DFT results

At the r2SCAN+rVV10//rev-vdW-DF2 level, Cu$_{2}$P$_{7}$ (space group C2/m, #12) (remark: not checked against measurements) shows a harmonic Gibbs free energy of formation at 200 °C from solid Cu and black phosphorus of -0.143 eV per atom, a harmonic Gibbs free energy of formation at 300 °C from solid Cu and black phosphorus of -0.141 eV per atom and a harmonic Gibbs free energy of formation at 400 °C from solid Cu and black phosphorus of -0.140 eV per atom. According to optB88-vdW//rev-vdW-DF2, Ru$_{4}$Al$_{13}$ (space group C2/m, #12) (remark: not checked against measurements) has a Δ$_{f}$G at T = 200 °C within the harmonic approximation of -0.515 eV per atom, a Δ$_{f}$G at T = 300 °C within the harmonic approximation of -0.512 eV per atom and a Δ$_{f}$G at T = 400 °C within the harmonic approximation of -0.509 eV per atom. According to optB88-vdW//rev-vdW-DF2, β-NiH (remark: not checked against measurements) has a G$_{f}$ at 200 °C vs. solid Ni and H$_{2}$ gas at 1 bar (harmonic) of 0.125 eV per atom, a G$_{f}$ at 300 °C vs. solid Ni and H$_{2}$ gas at 1 bar (harmonic) of 0.154 eV per atom and a G$_{f}$ at 400 °C vs. solid Ni and H$_{2}$ gas at 1 bar (harmonic) of 0.182 eV per atom. At the optB88-vdW//rev-vdW-DF2 level, Mo$_{5}$Al$_{22}$ (space group Fdd2, #43) (remark: not checked against measurements) shows a Δ$_{f}$G at T = 200 °C within the harmonic approximation of -0.230 eV per atom, a Δ$_{f}$G at T = 300 °C within the harmonic approximation of -0.225 eV per atom and a Δ$_{f}$G at T = 400 °C within the harmonic approximation of -0.220 eV per atom. At the rev-vdW-DF2 level, γ-brass Co$_{2}$Zn$_{11}$ (remark: not checked against measurements) shows a Δ$_{f}$G at T = 200 °C within the harmonic approximation of -0.066 eV per atom, a Δ$_{f}$G at T = 300 °C within the harmonic approximation of -0.062 eV per atom and a Δ$_{f}$G at T = 400 °C within the harmonic approximation of -0.058 eV per atom. At the optB88-vdW//rev-vdW-DF2 level, L10 PtZn (remark: not checked against measurements) shows a Δ$_{f}$G at T = 200 °C within the harmonic approximation of -0.546 eV per atom, a Δ$_{f}$G at T = 300 °C within the harmonic approximation of -0.542 eV per atom and a Δ$_{f}$G at T = 400 °C within the harmonic approximation of -0.538 eV per atom. At the r2SCAN+rVV10//rev-vdW-DF2 level, WAl$_{4}$ (space group Cm, #8) (remark: not checked against measurements) shows a Δ$_{f}$G at T = 200 °C within the harmonic approximation of -0.123 eV per atom, a Δ$_{f}$G at T = 300 °C within the harmonic approximation of -0.119 eV per atom and a Δ$_{f}$G at T = 400 °C within the harmonic approximation of -0.115 eV per atom. At the rev-vdW-DF2 level, AlB2-type ScB$_{2}$ (remark: not checked against measurements) shows a Δ$_{f}$G at T = 200 °C within the harmonic approximation of -0.879 eV per atom, a Δ$_{f}$G at T = 300 °C within the harmonic approximation of -0.875 eV per atom and a Δ$_{f}$G at T = 400 °C within the harmonic approximation of -0.872 eV per atom. According to r2SCAN+rVV10//rev-vdW-DF2, VO3 (space group C2/m) (remark: not checked against measurements; has imaginary modes; open d shells are described poorly without a U) has a G$_{f}$ at 200 °C vs. solid V and O$_{2}$ gas at 1 bar (harmonic) of -1.834 eV per atom, a G$_{f}$ at 300 °C vs. solid V and O$_{2}$ gas at 1 bar (harmonic) of -1.772 eV per atom and a G$_{f}$ at 400 °C vs. solid V and O$_{2}$ gas at 1 bar (harmonic) of -1.710 eV per atom. According to rev-vdW-DF2, Ta3I7 (space group Cmce) (remark: not checked against measurements) has a G$_{f}$ at 200 °C vs. solid Ta and I2 gas at 1 bar (harmonic) of -0.436 eV per atom, a G$_{f}$ at 300 °C vs. solid Ta and I2 gas at 1 bar (harmonic) of -0.377 eV per atom and a G$_{f}$ at 400 °C vs. solid Ta and I2 gas at 1 bar (harmonic) of -0.319 eV per atom. At the r2SCAN+rVV10//rev-vdW-DF2 level, gamma-MoC (space group P$\bar{6}$m2, #187) (remark: not checked against measurements) shows a Δ$_{f}$G at T = 200 °C within the harmonic approximation of -0.196 eV per atom, a Δ$_{f}$G at T = 300 °C within the harmonic approximation of -0.194 eV per atom and a Δ$_{f}$G at T = 400 °C within the harmonic approximation of -0.191 eV per atom. At the optB88-vdW//rev-vdW-DF2 level, C54 TiSi$_{2}$ (space group Fddd, #70) (remark: not checked against measurements) shows a Δ$_{f}$G at T = 200 °C within the harmonic approximation of -0.426 eV per atom, a Δ$_{f}$G at T = 300 °C within the harmonic approximation of -0.424 eV per atom and a Δ$_{f}$G at T = 400 °C within the harmonic approximation of -0.422 eV per atom. According to RPBE//rev-vdW-DF2, CuI (space group P6$_{3}$mc, #186) (remark: not checked against measurements) has a G$_{f}$ at 200 °C vs. solid Cu and I2 gas at 1 bar (harmonic) of 0.010 eV per atom, a G$_{f}$ at 300 °C vs. solid Cu and I2 gas at 1 bar (harmonic) of 0.041 eV per atom and a G$_{f}$ at 400 °C vs. solid Cu and I2 gas at 1 bar (harmonic) of 0.071 eV per atom. At the rev-vdW-DF2 level, PdBr$_{2}$ (space group C2/c, #15) (remark: not checked against measurements; counts from a falsely ferromagnetic state of an element; has imaginary modes) shows a G$_{f}$ at 200 °C vs. solid Pd and Br$_{2}$ gas at 1 bar (harmonic) of -0.236 eV per atom, a G$_{f}$ at 300 °C vs. solid Pd and Br$_{2}$ gas at 1 bar (harmonic) of -0.185 eV per atom and a G$_{f}$ at 400 °C vs. solid Pd and Br$_{2}$ gas at 1 bar (harmonic) of -0.135 eV per atom. At the rev-vdW-DF2 level, epsilon-Cu$_{15}$Si$_{4}$ (remark: not checked against measurements) shows a Δ$_{f}$G at T = 200 °C within the harmonic approximation of -0.071 eV per atom, a Δ$_{f}$G at T = 300 °C within the harmonic approximation of -0.075 eV per atom and a Δ$_{f}$G at T = 400 °C within the harmonic approximation of -0.079 eV per atom. According to rev-vdW-DF2, CdCl2-type NiI$_{2}$ (remark: not checked against measurements; open d shells are described poorly without a U) has a G$_{f}$ at 200 °C vs. solid Ni and I2 gas at 1 bar (harmonic) of -0.123 eV per atom, a G$_{f}$ at 300 °C vs. solid Ni and I2 gas at 1 bar (harmonic) of -0.072 eV per atom and a G$_{f}$ at 400 °C vs. solid Ni and I2 gas at 1 bar (harmonic) of -0.022 eV per atom. At the rev-vdW-DF2 level, tetragonal TiH$_{2}$ (remark: not checked against measurements) shows a G$_{f}$ at 200 °C vs. solid Ti and H$_{2}$ gas at 1 bar (harmonic) of -0.264 eV per atom, a G$_{f}$ at 300 °C vs. solid Ti and H$_{2}$ gas at 1 bar (harmonic) of -0.214 eV per atom and a G$_{f}$ at 400 °C vs. solid Ti and H$_{2}$ gas at 1 bar (harmonic) of -0.164 eV per atom. At the r2SCAN+rVV10//rev-vdW-DF2 level, tetragonal Mo2B (space group I4/mcm) (remark: not checked against measurements) shows a Δ$_{f}$G at T = 200 °C within the harmonic approximation of -0.354 eV per atom, a Δ$_{f}$G at T = 300 °C within the harmonic approximation of -0.357 eV per atom and a Δ$_{f}$G at T = 400 °C within the harmonic approximation of -0.359 eV per atom. At the optB88-vdW//rev-vdW-DF2 level, delta′-NbN (space group P63/mmc) (remark: not checked against measurements) shows a G$_{f}$ at 200 °C vs. solid Nb and N$_{2}$ gas at 1 bar (harmonic) of -1.047 eV per atom, a G$_{f}$ at 300 °C vs. solid Nb and N$_{2}$ gas at 1 bar (harmonic) of -0.996 eV per atom and a G$_{f}$ at 400 °C vs. solid Nb and N$_{2}$ gas at 1 bar (harmonic) of -0.945 eV per atom. According to optB88-vdW//rev-vdW-DF2, Ir$_{2}$Si (space group Pnma, #62) (remark: not checked against measurements) has a Δ$_{f}$G at T = 200 °C within the harmonic approximation of -0.393 eV per atom, a Δ$_{f}$G at T = 300 °C within the harmonic approximation of -0.394 eV per atom and a Δ$_{f}$G at T = 400 °C within the harmonic approximation of -0.395 eV per atom. At the r2SCAN+rVV10//rev-vdW-DF2 level, osbornite (TiN) (remark: not checked against measurements) shows a G$_{f}$ at 200 °C vs. solid Ti and N$_{2}$ gas at 1 bar (harmonic) of -1.798 eV per atom, a G$_{f}$ at 300 °C vs. solid Ti and N$_{2}$ gas at 1 bar (harmonic) of -1.749 eV per atom and a G$_{f}$ at 400 °C vs. solid Ti and N$_{2}$ gas at 1 bar (harmonic) of -1.701 eV per atom. According to RPBE//rev-vdW-DF2, gamma-phase Ni$_{2}$Zn$_{11}$ (remark: not checked against measurements) has a Δ$_{f}$G at T = 200 °C within the harmonic approximation of -0.123 eV per atom, a Δ$_{f}$G at T = 300 °C within the harmonic approximation of -0.120 eV per atom and a Δ$_{f}$G at T = 400 °C within the harmonic approximation of -0.117 eV per atom. According to RPBE//rev-vdW-DF2, Mo$_{3}$Al$_{8}$ (space group C2/m, #12) (remark: not checked against measurements) has a Δ$_{f}$G at T = 200 °C within the harmonic approximation of -0.287 eV per atom, a Δ$_{f}$G at T = 300 °C within the harmonic approximation of -0.281 eV per atom and a Δ$_{f}$G at T = 400 °C within the harmonic approximation of -0.275 eV per atom. According to r2SCAN+rVV10//rev-vdW-DF2, FeB-type HfSi (space group Pnma, #62) (remark: not checked against measurements) has a Δ$_{f}$G at T = 200 °C within the harmonic approximation of -0.862 eV per atom, a Δ$_{f}$G at T = 300 °C within the harmonic approximation of -0.858 eV per atom and a Δ$_{f}$G at T = 400 °C within the harmonic approximation of -0.854 eV per atom.